Crystal  Symmetry  Case  Functional  W–P nearest-neighbour bond length for charge +1 [angstrom]  W off-site displacement, q = +1 [angstrom]  W–P nearest-neighbour bond length for charge 0 [angstrom]  W off-site displacement, q = 0 [angstrom]  W–P nearest-neighbour bond length for charge -1 [angstrom]  W off-site displacement, q = -1 [angstrom]
Al3GaP4  P-43m  W-for-Ga substitution (W_Ga), chemically ordered alloy  DFT-HSE06  2.37  0.01  2.36  0.00  2.43  0.01